## Ba2TiNbO6 in P4/mmm, +2% uniaxial strain along [100]
DFT-PBE results
lattice constant c: 8.128 Å
density: 6.167 g/cm³
mean distance to the nearest neighbour: 2.198 Å
shortest distance from Ti to its first shell of neighbours: 2.033 Å
longest distance from Ti to its first shell of neighbours: 2.084 Å
mean transverse strain: -0.475 %

## CoCaCr4O8 in F-43m, cubic
hybrid DFT (HSE06) results
remark: not the ground state
largest spin moment on one atom: 2.918 μB

## ordered GaTe0.5Se0.5 in R3m, rhombohedral
DFT (LDA) results
lowest optical phonon at the zone centre (negative if imaginary): 50.28 cm⁻¹

## TiCo2Al3 in P-3m1
MACE-MPA-0 (machine-learned potential) results
lowest optical phonon at the zone centre (negative if imaginary): 77.70 cm⁻¹

## Sc4Al3N7 in R-3m, R-3m order with 14% unlike pairs
DFT-PBEsol results
energy relative to the R-3m order with 29% unlike pairs: 1.544 meV/atom

## AgCuCoIn in F-43m, cubic, at 10 GPa
DFT-PBE results
net moment: 0.12 μB per atom

## GeHf2N4 in P21/m
MACE-MPA-0 (machine-learned potential) results
volume: 14.7 Å³ per atom

## Mn3Si (trimanganese silicide) in Pm-3m, cubic
PW91 results
energy of formation: -0.21 eV per atom
measured: Mn3Si (Fm-3m): formation enthalpy -103 kJ/mol (298 K)

## TiNbO4 in I-4m2, tetragonal
RPBE results
density of states within about 0.2 eV of the Fermi level: 0.574 states/eV per atom
spin polarisation near the Fermi level: 76.49 %
largest spin moment on one atom: 0.474 μB

## InBP2 in R3m, rhombohedral
PET-MAD-S 1.6 (machine-learned potential) results
lowest optical phonon at the zone centre (negative if imaginary): 102.0 cm⁻¹

## HgPb2Sn in Cm
vdW-DF2 results
density of states at the Fermi level: 0.488 states/eV per atom
mean Fermi velocity: 10.42 10⁵ m/s

## LiBeAs in P4/nmm
PET-OMat-S (machine-learned potential) results
elastic constant C44: 40.12 GPa
Poisson's ratio (Hill average): 0.221
longitudinal speed of sound in a polycrystal: 5.754 km/s
transverse speed of sound in a polycrystal: 3.443 km/s
elastic Debye temperature: 465.3 K